Computed values

Crystal; Symmetry; System; Functional; Remark; Result
H₂S adsorbed on Si(100)-(2×1) with one NH₂ and one H per dimer, all NH₂ on the same side of the row; -; molecular adsorbate, areal density 0.85 nm⁻²; rev-vdW-DF2//r²SCAN+rVV10; not checked against measurements; adsorption energy, defined as E(adsorbate/surface) − E(surface) − E(free adsorbate) -0.33 eV
HfSiO4; I41/amd; vacancy of Si, charge -4; r2SCAN meta-GGA; -; "Bader atomic charge at a single Si site (distance to defect centre: 0.0 Å) 3.23 e; O Bader charge (mean of 6 atoms, 1.8 Å from defect centre) -1.38 e; Hf Bader charge (mean of 2 atoms, 2.8 Å from defect centre) 2.67 e; O Bader charge (mean of 2 atoms, 3.5 Å from defect centre) -1.18 e; Hf Bader charge (mean of 2 atoms, 3.8 Å from defect centre) 2.71 e; O Bader charge (mean of 2 atoms, 4.1 Å from defect centre) -1.50 e"
isolated system of one neutral nitrogen atom and one neutral oxygen atom; -; lowest state identified, atoms colliding head-on, vs. initial relative kinetic energy; scalar-relativistic LDA; not checked against measurements; "apsis of the collision at 1 eV 0.854 angstrom; apsis of the collision at 3 eV 0.835 angstrom; apsis of the collision at 10 eV 0.781 angstrom; apsis of the collision at 30 eV 0.689 angstrom; apsis of the collision at 100 eV 0.548 angstrom; apsis of the collision at 300 eV 0.400 angstrom"
dehydrated amorphous SiO₂ with strained, exposed Si sites and 1.4 free OH/nm²; -; "surface O atom (bonded to 2 Si, and to B of the adsorbate; 1.4 Å below the adsorbate-free surface's top heavy atom) beside intact adsorbed BF3, 0.69 nm⁻² coverage"; r²SCAN+rVV10; "one small patch, and a learned potential made the glass; the surface is metastable, as it has a lower form; at best metastable, as a reacted form is lower"; "distance from O to its nearest bonded Si neighbour 1.69 angstrom; d_max(O–Si) 1.98 angstrom; surface–adsorbate O–B bond length 1.58 angstrom"
non-crystalline InGaZnO₄ formed by cooling at 270 kelvin per picosecond; -; "Zn atom (bonded to 4 O; 3.76 Å from the defect) at interstitial H (charge -1; as H on metal; nearest metals Zn at 1.6 Å, Ga at 2.4 Å, Ga at 2.6 Å, Zn at 3.3 Å and Zn at 3.4 Å)"; LAK on r²SCAN geometries; "such values missed their lab check; a learned potential made the glass; usually not the lowest form at this charge; includes a lasting rearrangement of the glass"; nuclear quadrupole coupling constant C_Q of ⁶⁷Zn -25.5 MHz
clean monoclinic HfO₂(001); -; ordered monolayer of the thiol C6H6S (R-SH → RS* + H*, R = phenyl, H* on a surface anion); BEEF-vdW on rev-vdW-DF2 geometries; "not checked against measurements; a small difference, which magnifies errors; at one density or more, includes a rearrangement of the surface"; incremental reaction energy per added molecule (2.53 → 3.79 nm⁻², negative if exothermic) -0.3 eV
aluminum antimonide (AlSb); F4̄3m; antiphase boundary with (110) as its boundary plane, after a lateral shift from the ideal structure; PBEsol on r²SCAN geometries; not checked against measurements; planar fault energy 394 mJ/m²
the gas-phase reaction HfHCl3 → HfCl3 + H; -; -; a collision-limit estimate on r²SCAN-D4//PBE0-D3(BJ); not checked against measurements; "log10 of the upper limit to the high-pressure-limit rate constant (s⁻¹) at 200 °C -17.7; log10 of the upper limit to the high-pressure-limit rate constant (s⁻¹) at 300 °C -11.8; log10 of the upper limit to the high-pressure-limit rate constant (s⁻¹) at 400 °C -7.7"
clean Ru(0001); -; "reaction Hf(NEtMe)4 → Hf(NEtMe)3* + NEtMe* (Hf(NEtMe)4 = tetrakis(ethylmethylamido)hafnium) at a full inhibitor layer of aniline (bound by aniline → C6H6N* + ½ H2; 1.9 per nm²), A = 1.57 nm², P = 10 Pa"; transition-state theory on r²SCAN+rVV10; "not checked against measurements; with estimated vibrations"; "log₁₀ of the Arrhenius prefactor for the surface reaction starting from the adsorbed state, in s⁻¹, at 250 °C 9.7; log10 of the rate constant from the adsorbed state in s⁻¹ at 250 °C -4.1"
paired Al_Hf and V_O at the 180° DW on (010) in o-Hf₀.₅Zr₀.₅O₂ (Pca2_1); -; wall propagation by O passage through the cation plane, tetragonal mode flipped with zero polar-layer shift (local Pbca stacking), (001)-layered cations, total defect charge +1, sites (0, 0, 0) and (0.25, -0.25, 0.25) of the nonpolar prototype cell, 3-fold O site, areal pair density 1/(53 Å²); LDA on r²SCAN+rVV10 geometries; not checked against measurements; ΔE‡ for motion of the undefected domain wall, same area of wall 0.766 eV
SiI on the Si-terminated PtSi(011) surface (axes b < a < c); -; -; rev-vdW-DF2; some starts fell apart, so it may be short-lived; "net atoms-in-molecules (AIM) charge of the adsorbate 0.42 e; change in work function due to adsorption of one adsorbate per 1.58 nm² -0.02 eV; highest harmonic vibrational frequency of the adsorbate 387 cm^-1"
interstitial H in amorphous In-Ga-Zn oxide (In:Ga:Zn = 2:3:1); -; 174-atom sample no. 8, Fermi level at the conduction band minimum, against ½H2; HISS; "a learned potential made the glass; the activation energy is too high, to judge by measurements"; formation energy of the most stable site plus percolation barrier for migration, charge +1 0.88 eV
amorphous Al2O3 with 7.2 F per nm²; -; "surface Al atom (bonded to F and 3 O, and to N of the adsorbate; 1.6 Å below the adsorbate-free surface's top heavy atom) beside intact adsorbed SiH(NMe2)3, coverage 0.90 per nm²"; HSE06 ΔSCF on r²SCAN+rVV10 geometries; "its lab check passed, but had no case like this; one small patch, and a learned potential made the glass; the surface is metastable, as it has a lower form"; ΔBE(Al 2p3/2) vs. the substrate peak 0.36 eV
fluorine-passivated Si₀.₅Ge₀.₅(100)-2×1 surface with a single F bonded to every dimer atom; -; etch step (*Ge)(*GeF)(*Si)SiF + HF(g) → (*GeF)(*Si)SiF2 + *GeH (HF breaking the Si-Ge back bond), scission of the 2.39 Å bond at the Si center initially coordinated by one F (1.59 Å), one Si (2.35 Å) and two Ge (2.39, 2.47 Å), 1.22 nm² cell; transition-state theory on rev-vdW-DF2//r²SCAN+rVV10; "r2SCAN+rVV10 missed its lab check on barriers; one random arrangement of the alloy"; "common logarithm of the rate in s⁻¹ per empty site for crossing the barrier from the gas at 1 Torr and 25 °C -12.9; common logarithm of the rate in s⁻¹ per empty site for crossing the barrier from the gas at 1 Torr and 250 °C -6.1; common logarithm of the rate in s⁻¹ per empty site for crossing the barrier from the gas at 1 Torr and 600 °C -2.3; log10 of the forward rate constant (s⁻¹) at 25 °C, starting from the adsorbed reactant -10.9; log10 of the forward rate constant (s⁻¹) at 250 °C, starting from the adsorbed reactant -0.9; log10 of the forward rate constant (s⁻¹) at 600 °C, starting from the adsorbed reactant 4.5"
gas-phase reaction Hf(MeCp)2(CH3)2 + cyclo[OSiH2OSiH2] → Hf(OSiH2OSiH2CH3)(MeCp)2(CH3); -; "second reactant: a molecular model of a siloxane ring of two Si; surface modeled: silica"; ωB97M-V//ωB97X-D3(BJ); not checked against measurements; "reaction enthalpy ΔHr (298 K) -223.4 kJ/mol; reaction free energy ΔG at 100 °C and 1 bar -165.7 kJ/mol; reaction free energy ΔG at 200 °C and 1 bar -148.4 kJ/mol; reaction free energy ΔG at 300 °C and 1 bar -130.8 kJ/mol; reaction free energy ΔG at 400 °C and 1 bar -113.2 kJ/mol"
gas-phase dissociative electron attachment e⁻ + GaPhCl2 → GaPhCl + Cl⁻; -; -; B2GP-PLYP-D3(BJ)//ωB97X-D3(BJ); not checked against measurements; thermochemical threshold at 0 K 0.89 eV
Al3Ti; I4/mmm; Ti on Al's site paired with interstitial Al, lowest such form found, D022 structure; RPBE + dilute-defect thermodynamics with r²SCAN vibrations; not checked against measurements; "log10 of the equilibrium defect site fraction (per lattice site) at 400 °C, on-stoichiometry -25.4; log10 of the equilibrium defect concentration per lattice site at 400 °C with 0.2 at.% excess Al -30.1; log10 of the equilibrium defect concentration per lattice site at 400 °C with 0.2 at.% excess Ti -20.8"
La,W co-doped antipolar orthorhombic Pbca HfO₂ with 12.5% La and 6.25% W on the cation sites; -; relaxed lattice parameters and positions (zero stress), one Hf₂₆La₄W₂O₆₄ SQS, no configurational averaging; r2SCAN meta-GGA; not checked against measurements; energy relative to the polar orthorhombic Pca2_1 phase 4.4 meV per formula unit
zinc oxide (ZnO); P6₃mc; (0001) I1 intrinsic stacking fault, 2×10²⁰ h⁺/cm³ in the valence band; PBEsol on r²SCAN geometries; not checked against measurements; planar fault energy 26.7 mJ/m²
clean Cu(111); -; "reaction Ru(chd)(CO)3 → RuC8H7O2* + H* + CO* (in which further bonds part too; Ru(chd)(CO)3 = tricarbonyl(1,3-cyclohexadiene)ruthenium), A = 0.88 nm², P = 10 Pa"; transition-state theory on r²SCAN+rVV10; "this method missed its lab check on sticking probabilities; a lower, reacted state exists; other bonds change too; with estimated vibrations"; log10 of the reverse rate constant in s⁻¹ at 250 °C -1.5
short-circuited metal-insulator-metal stack (metal: Pt(111), insulator: wurtzite Al₀.₆₇Sc₀.₃₃N(0001)); -; 8 cation planes thick, ordered alloy with zigzag chains of the rarer cation, at +2% biaxial strain, fcc Pt strained to fit the film, abrupt single-domain model; PBEsol on r²SCAN+rVV10 geometries; the same calculation in HSE06 missed its lab check; "electron SBH at the interface on the tail side of the polarization vector 1.30 eV; EC − EF at the interface that the polarisation points towards 1.40 eV; Schottky barrier for holes ΦBp (P away from the contact) 1.00 eV; depth of the valence-band maximum below the electrode Fermi level (P toward the interface) 0.91 eV"
gas-phase reaction HfCl4 + SiF(OH)(OSiH3)2 → Hf(OSiF(OSiH3)2)Cl3 + HCl; -; "second reactant: a molecular model of a silanol beside a fluoride; surface modeled: silica"; ωB97X-D3(BJ); -; "bond length r(Hf–Cl) (reactant 1, reacting bond) 2.31 angstrom; Mayer bond order in reactant 1 of the Hf–Cl bond involved in the reaction 1.17; q_Hirshfeld(Hf) in the first reactant 0.66 e; bond distance d(H–O) (reactant 2, reacting bond) 0.96 angstrom; Mayer bond order of the second reactant's reacting hydrogen–oxygen bond 0.93"
an adlayer of CH on Si-terminated tetragonal MoSi2(112); -; 1.24 nm² cell; optB88-vdW//rev-vdW-DF2; "not checked against measurements; the surface itself rearranges; at best metastable in rev-vdW-DF2"; average formation energy per adsorbate with respect to CH₄ and H₂ gases, 11.3 adsorbates/nm² 1.42 eV
HfO₂:Si (Pca2₁, Si on 6.25% of cation sites); -; (111) film, -2% biaxial strain, Hf₃₀Si₂O₆₄ SQS cell, single domain, axis 1 = long axis, axis 3 ∥ P (fluorite reference); r2SCAN meta-GGA; not checked against measurements; "elastic constant C44 89 GPa; elastic constant C55 33 GPa; elastic constant C66 109 GPa"